First-principles data

compound & space group & case & functional & remark & result \\
\hline
Zn3NbTi2 & P4/mmm & vanadium-on-Ti substitution, 1/8 substitution & MACE-MPA-0 (machine-learned potential) & - & energy of substitution 0.48 eV \\
(11-20)-oriented ZnAgPdBa surface & R3m & film thickness 11.2 Å & HSE06 hybrid DFT & - & electronic density of states near the Fermi level (within about 0.2 eV) 0.398 states/eV per atom \\
Al5CoRh4 & P4/mmm & Ni-on-Co substitution (NiCo), 1/4 substitution & DFT (PBEsol) & - & unit-cell parameter a 2.954 Å; cell length c 14.66 Å; avg. dopant–NN distance (8 neighbors) 2.497 Å; volumetric strain based on volume per atom 0.192 % \\
GaInScN3 & C2/m & - & DFT (PBEsol) & - & calculated widest gap in the density of states around EF 1.520 eV; calculated E_gap (HOMO-LUMO) 1.520 eV \\
MgHgZn2SeS3 & Cm & - & HSE06 hybrid DFT & - & average bond length from Se to its 4 closest atoms 2.514 Å; average bond length from S to its 4 closest atoms 2.443 Å \\
Pt3WRe2Hf6 & Cmmm & - & HSE06 hybrid DFT & - & V/N 17.9 Å³ per atom \\
GaZn2LiO4 & I-42m & neutral Zn vacancy (VZn), 32-site supercell & r2SCAN meta-GGA & - & total spin moment per cell 2 Bohr magnetons; largest local spin magnetic moment μ_spin 0.423 Bohr magnetons \\
ZnCd7SeTe7 & R3m & neutral Cd vacancy (VCd) (site 3 of 7), 48-atom cell, μi = μi(pure element) & r2SCAN meta-GGA & - & defect formation enthalpy ΔHf 2.84 eV \\
γ-InSe & R3m & Fe-on-Se substitution (FeSe) (site 1 of 2), 1/14 substitution & rVV10 & doubtful: the moment doesn't fit the electron count, so bands are partly filled on this k-mesh & total spin moment per cell 2.1 Bohr magnetons; largest local spin magnetic moment μ_spin 2.605 Bohr magnetons \\
(110)-oriented AlNiMoTa surface & F-43m & film thickness 8.7 Å & vdW-DF3-opt2 & doubtful: it includes the strain energy of another functional's geometry & specific surface energy 2.34 J/m^2 \\
Fe2CaBa3O9 & P-3m1 & Al-on-Fe substitution (AlFe), 1/4 substitution & DFT (PBEsol) & doubtful: the moment doesn't fit the electron count, so bands are partly filled on this k-mesh & calculated widest gap in the density of states around EF 0.489 eV; calculated E_gap (HOMO-LUMO) 0.000 eV \\
Li2MgSiSe4 & I-42m & - & TASK & - & effective mass of electrons 0.61 m_0 \\